compound, symmetry, functional, lowest optical phonon at the zone centre (negative if imaginary) [cm⁻¹]
strontium palladium silicide (SrPd₂Si₂), "P4/nmm, No. 129", PET-MAD-S 1.6 (machine-learned potential), 65.81